{"formula": "hydroxylated monoclinic HfO2(-111), with 2.3 terminal OH and 2.3 bridging OH per nm²", "case": "reaction O-H* + Hf(MeCp)2Me(OMe) → O-Hf(MeCp)2(OMe)* + CH4 (first ligand exchange), 1.31 nm² cell", "xc": "r²SCAN+rVV10", "remark": "other bonds change too", "product-state bond length of the newly formed Hf–O bond [angstrom]": 1.92}